- Cd-doped GaN (P63mc, 2.08% of Ga sites substituted, 9.2×10²⁰ cm⁻³), periodic array of neutral dopants, at the undoped r2SCAN lattice: r2SCAN (remark: not checked against measurements) change from spin-orbit coupling in the Fermi level's depth in the band (undoped host with as many holes in rigid bands) 0.002 eV
- clean C54 TiSi2(001) surface, surface Ti atom (bonded to 7 Si, and to N of the adsorbate; 0.2 Å above the adsorbate-free surface's top heavy atom; one of 2 alike) beside reacted Sn(NMe2)4 (split into C2H6NSn (on Si and Ti), 2 × C2H6N (on Ti) and C2H6N (on Si)), coverage 0.64 per nm²: r2SCAN on r2SCAN+rVV10 geometries (remark: the thin slab distorts; the surface is metastable, as it has a lower form; other products may be lower) Bader charge of Ti (ground state) 1.42 e, Bader charge of Ti (with the core hole, counting its charge) 1.01 e, range of the initial-state Ti 2p3/2 shifts over the like atoms (highest less lowest) 0.07 eV
- brookite TiO2(100) (Pbca, free-standing slab, 3 cation layers), indexed on a 9.2 × 5.4 × 5.1 Å cell, bare: r2SCAN+rVV10 (remark: not checked against measurements) mean bond length in cation layer 1 (counted from the face with the higher vacuum level) 1.861 Å, mean bond length in cation layer 2 (counted from the face with the higher vacuum level) 1.935 Å, mean bond length in cation layer 3 (counted from the face with the higher vacuum level) 1.852 Å
- the gas-phase dissociative electron attachment e⁻ + ZnMe(OEt) → Zn(OEt)⁻ + CH3: B2GP-PLYP-D3(BJ)//ωB97X-D3(BJ) (remark: not checked against measurements) thermochemical threshold energy at 0 K 1.50 eV
- gaseous ReOF2⁺, triplet, cation of: difluorooxorhenium: r2SCAN-D4//ωB97X-D3(BJ) (remark: the singlet is spin-contaminated, so the true gap may differ much; a ground state's spin is unsure) electronic energy of the singlet relative to the triplet 0.03 eV
- the gas-phase dissociative electron attachment e⁻ + GeCl2(CO) → GeCl2⁻ + CO: ωB97M-V//ωB97X-D3(BJ) (remark: not checked against measurements) thermochemical threshold energy at 0 K -1.30 eV
- amorphous InGaZnO4 with a low mass density of 4.75 g cm⁻³, O atom (of a hydroxyl; neighbours Ga at 2.04 Å (which has 5 O), In at 2.26 Å (5 O), In at 2.42 Å (6 O); H at 0.976 Å; 0.98 Å from the defect) at interstitial H (charge +1; as a hydroxyl; nearest metals Ga at 2.5 Å, In at 2.8 Å, In at 2.9 Å, In at 3.0 Å and In at 3.0 Å): r2SCAN (remark: not checked against measurements; a learned potential made the glass; includes a lasting rearrangement of the glass; without the cell's charged background, about 0.2 eV higher per unit of positive charge; with the core hole its sign may differ) initial-state O 1s binding-energy shift (relative to its element's mean in the defect-free film) 0.72 eV, initial-state O 1s binding-energy shift (relative to the same atom without the defect) 1.09 eV
- hydroxyl-covered (0001) face of alpha-Al2O3 bearing 15.3 bridged OH groups per square nanometre, surface O atom (bonded to 2 Al, and to Ru of the adsorbate; accepting an H bond from O; 0.1 Å below the adsorbate-free surface's top heavy atom) beside the adsorbed product of the step O-H* + Ru(EtCp)2 → O-Ru(EtCp)* + EtCpH, coverage 0.73 per nm²: r2SCAN ΔSCF on r2SCAN+rVV10 geometries (remark: its lab check passed, but had no case like this; the product may have lower forms) core-level O 1s binding energy (from the vacuum level of the adsorbate-free surface, calibrated to one measured line) 532.90 eV, core-level O 1s binding-energy shift (relative to the substrate's own line) -1.34 eV, initial-state part of the O 1s shift (relative to the substrate's own line) -1.04 eV, final-state (screening) part of the O 1s shift (relative to the substrate's own line) -0.30 eV
- third transition state in the aqueous cleavage of the B-O bond of B(OH)2-OSi(OH)3 (a cluster model of borosilicate glass) by HF, 3 further explicit waters, etchant at 1 mol/L, associative path; at this point: B-O breaks: ωB97M-V/SMD//B3LYP-D4 B-O Wiberg bond order (bond to the leaving group) 0.31, intrinsic atomic orbital charge on the central B 0.99 e, intrinsic atomic orbital charge on the leaving O -0.83 e
- wurtzite GaN with B on 4.17% of the cation sites, stress-free, one quasi-random Ga46B2N48 cell, lowest unconstrained path found for polarization reversal in 48 formula units: HSE06 on r2SCAN+rVV10 geometries (remark: not checked against measurements) switching barrier 104.8 meV per formula unit
- CH3C(C)CH3* + O* → CH3C(C)CH2* + OH* on Ru(0001): harmonic transition-state theory on optB88-vdW//rev-vdW-DF2 (remark: the same calculation in rev-vdW-DF2 missed its lab check on barriers) log10 of the forward rate constant in s⁻¹ (200 °C, per site at unit coverages) -0.1, log10 of the forward rate constant in s⁻¹ (300 °C, per site at unit coverages) 2.2, log10 of the forward rate constant in s⁻¹ (400 °C, per site at unit coverages) 3.8, log10 of the backward rate constant in s⁻¹ (300 °C, per site at unit coverages) 6.9
- Si-H bond breaking in SiH2F-H (etch species: OH⁻, solvent: water), 3 further explicit waters, etchant at 1 mol/L, associative path: LC-ωPBE-D3(BJ)/SMD//B3LYP-D4 (remark: this method missed its lab check; the change with temperature is unreliable) log10 of the Eyring rate per bond in s⁻¹ (80 °C, 1 mol/L of etchant) 3.8